[GGA-PBEsol] SrPd2Au4 (I4/mmm), (100) surface, 7.0 Å film: surface energy per unit area = 1.2 J m⁻²
[WC] Nb3WMo2(001) surface (Imma, no. 74), 20.3 Å film: DOS near EF (about ±0.2 eV) = 0.748 states/eV per atom